the reaction CH3CH2I* → CH2CH2I* + H* on Mo(110) precovered with 10.7 F per nm², 1.12 nm² cell
functional: r²SCAN+rVV10//rev-vdW-DF2
remark: the same calculation in rev-vdW-DF2 missed its lab check on clean surfaces' barriers; the layer has a lower arrangement that the search missed; the barrier may be too high, as the path starts above the reactants' lowest state; the layer rearranges into a higher form than its reference, and a lower one may exist; any barrier to entering the layer is left out
E_a,app (from the gas-phase reactant): -0.18 eV